{"compound": "α-cristobalite SiO₂(101) functionalized with 4.9 NH₂ groups per square nanometer", "system": "reaction N-H* + ZrCl4 → N-ZrCl3* + HCl (first ligand exchange), in-plane supercell area of 1.63 nm²", "method": "rev-vdW-DF2//r²SCAN+rVV10", "remark": "not checked against measurements; the surface is metastable, as it has a lower form", "reactant adsorption energy (negative if bound) [eV]": -1.49, "overall reaction energy ΔE (isolated reactants → isolated products) [eV]": -0.14, "reaction energy ΔE_r before product desorption, referenced to the separated reactants [eV]": -0.45, "ΔE_des (gaseous product) [eV]": 0.30}
{"compound": "hydroxylated monoclinic ZrO2(-111), with 4.5 bridging OH per nm²", "system": "reaction O-H* + InMe3 → O-InMe2* + CH4 (first ligand exchange), 1.33 nm² cell", "method": "HSE06-D3(BJ)//r²SCAN+rVV10", "remark": "not checked against measurements; includes a rearrangement of the surface", "reactant adsorption energy (negative if bound) [eV]": -1.52}
{"compound": "clean vicinal Si(001)-2×1 with rebonded SB steps", "system": "reaction C2H4(g) → C2H4* (addition to dangling bonds; one C atom bonds to each site) at two neighbouring rebonded atoms at a step's foot (bare Si and bare Si), A = 4.73 nm² per surface cell", "method": "HSE06-D3(BJ)//r²SCAN+rVV10", "remark": "not checked against measurements; the steps were kept buckled, though a level form with spins is lower in some methods", "adsorption energy before reaction (negative if bound) [eV]": -0.88}
{"compound": "chlorine-covered germanium (001) 2×1 surface", "system": "reaction SiCl2(g) + Cl* → SiCl3* (insertion in a surface bond) at a surface Ge atom, A = 2.56 nm² per surface cell", "method": "ωB97M-V//r²SCAN+rVV10 with a CCSD(T) cluster correction", "remark": "not checked against measurements", "adsorption energy before reaction (negative if bound) [eV]": -0.28, "reaction energy relative to the separated reactants [eV]": -2.23}
{"compound": "H-terminated Si₀.₅Ge₀.₅(100)-(2×1) with one H per dimer atom", "system": "etch step (*Ge)Si(OH)3 + H2O(g) → *GeH + Si(OH)4(g) (H2O breaking the last Si-Ge back bond; once the site has reacted with 2 H2O), scission of the 2.39 Å bond at the Si with starting bonds Si-O 1.63, 1.64, 1.64 Å and Si-Ge 2.39 Å, in-plane cell area 1.22 nm²", "method": "HSE06-D3(BJ)//r²SCAN+rVV10", "remark": "not checked against measurements; one random arrangement of the alloy", "reactant adsorption energy (negative if bound) [eV]": -0.43}
{"compound": "hydroxylated alpha-Al₂O₃ (0001) surface with 15.3 bridging OH groups per square nanometre", "system": "reaction O-H* + ZnEt2 → O-ZnEt* + C2H6 (first ligand exchange), A = 1.37 nm² per surface cell", "method": "RPBE//r²SCAN+rVV10", "remark": "not checked against measurements", "adsorption energy before reaction (negative if bound) [eV]": 0.49, "reaction energy ΔE, separated reactants → separated products [eV]": -0.87, "energy of the adsorbed products relative to the separated reactants, before desorption [eV]": -0.70, "energy required to desorb the gaseous product [eV]": -0.17}
{"compound": "clean Si(001)-(2×1) surface with a nearby P atom in the nearest equivalent top site without a bond to the reaction site", "system": "reaction PH3(g) → PH2* + H* (dissociative adsorption) at the two atoms of one dimer (bare Si and bare Si), A = 2.36 nm² per surface cell", "method": "rev-vdW-DF2//r²SCAN+rVV10", "remark": "not checked against measurements; the adsorbed state is at another site", "adsorption energy before reaction (negative if bound) [eV]": -1.15}
{"compound": "hydroxylated monoclinic HfO2(001), with 7.6 bridging OH per nm²", "system": "reaction O-H* + Ti(OiPr)4 → O-Ti(OiPr)3* + iPrOH (first ligand exchange), 1.06 nm² cell", "method": "ωB97M-V//r²SCAN+rVV10", "remark": "not checked against measurements", "adsorption energy before reaction (negative if bound) [eV]": -2.67, "reaction energy ΔE, separated reactants → separated products [eV]": -2.21, "reaction energy at the most stable site found, from separated reactants to separated products [eV]": -2.61, "energy of the adsorbed products relative to the separated reactants, before desorption [eV]": -2.91, "energy required to desorb the gaseous product [eV]": 0.71}
{"compound": "bare (010) face of beta-phase Ga₂O₃", "system": "ligand transfer O* + Hacac → O-H* + acac*, which hands acac to a top Ga atom (originally bonded to 3 O), surface area of 1.37 nm² per cell", "method": "ωB97M-V//r²SCAN+rVV10", "remark": "not checked against measurements; the surface is metastable, as it has a lower form", "adsorption energy before reaction (negative if bound) [eV]": -2.01, "reaction energy from the separated reactants to the product [eV]": -3.40}
{"compound": "clean silicon (001) surface with a 2×1 reconstruction", "system": "reaction AsH3(g) → AsH2* + H* (dissociative adsorption; AsH2 goes to the Si atom and H to the C atom) at the two atoms of one dimer (bare Si and bare C), A = 2.36 nm² per surface cell", "method": "HSE06-D3(BJ)//r²SCAN+rVV10", "remark": "not checked against measurements", "adsorption energy before reaction (negative if bound) [eV]": -0.93, "reaction energy relative to the separated reactants [eV]": -2.79}
{"compound": "GaN(101̄0) surface without adsorbates", "system": "reaction SiH4(g) → SiH3* + H* (dissociative adsorption; SiH3 goes to the N atom and H to the Ga atom) at two top atoms that surface each other across a trough (bare Ga and bare N), A = 1.32 nm² per surface cell", "method": "HSE06-D3(BJ)//r²SCAN+rVV10", "remark": "not checked against measurements", "adsorption energy before reaction (negative if bound) [eV]": -0.57, "reaction energy relative to the separated reactants [eV]": -2.00}
{"compound": "HfF₄ (amorphous)", "system": "ligand transfer F* + SiCl4 → Cl* + SiFCl3, which hands Cl to a top Hf atom (originally bonded to 6 F), surface area of 1.39 nm² per cell", "method": "rev-vdW-DF2//r²SCAN+rVV10", "remark": "not checked against measurements; one site of one small amorphous model", "adsorption energy before reaction (negative if bound) [eV]": -0.40, "overall reaction energy, separated reactants to separated products [eV]": -0.26, "ΔE from separated reactants to adsorbed products, prior to desorption [eV]": -0.50, "E_des(product) [eV]": 0.24}
{"compound": "bare anatase TiO2(101)", "system": "ligand transfer O* + SF4 → O-SF3* + F*, which hands F to a top Ti atom (originally bonded to 5 O), 1.55 nm² cell", "method": "r²SCAN+rVV10", "remark": "not checked against measurements; a ligand has nearly transferred in the adsorbed state", "adsorption energy before reaction (negative if bound) [eV]": -1.11}
{"compound": "Ru(0001) at zero adsorbate coverage", "system": "etch step CCl4(g) → CCl3 (on 2 Ru) + Cl (on 3 Ru), where the CCl3 is held only through its Cl, with no bond from its C to the surface (CCl4 breaking its C-Cl bond), surface area of 1.01 nm² per cell", "method": "RPBE//r²SCAN+rVV10", "remark": "not checked against measurements", "adsorption energy before reaction (negative if bound) [eV]": 0.12}
{"compound": "a-Si₃N₄ surface at coverages of 4.3 nm⁻² for NH₂ and 4.3 nm⁻² for NH", "system": "etch step (*N)2SiF2 + HF(g) → (*N)SiF3 + *NH (HF breaking the Si-N back bond; once the site has reacted with 1 HF), Si site, starting coordination 2 F (1.59, 1.61 Å) + 2 N (1.73, 1.75 Å), rupture of the 1.73 Å bond, lateral cell area 1.16 nm²", "method": "HSE06-D3(BJ)//r²SCAN+rVV10 with a CCSD(T) cluster correction", "remark": "not checked against measurements; one patch of a glass that a learned potential made; one site of one small amorphous model; the surface is metastable, as it has a lower form", "reactant adsorption energy (negative if bound) [eV]": -0.35}
{"compound": "bare bixbyite In2O3(111)", "system": "reaction MoO2Cl2 → MoO2Cl* + Cl* (dissociative adsorption), A = 1.78 nm² per surface cell", "method": "RPBE//r²SCAN+rVV10", "remark": "not checked against measurements", "adsorption energy before reaction (negative if bound) [eV]": -0.33, "reaction energy relative to the separated reactants [eV]": -1.29, "E_rxn at the most stable site found (product vs. separated reactants) [eV]": -1.38}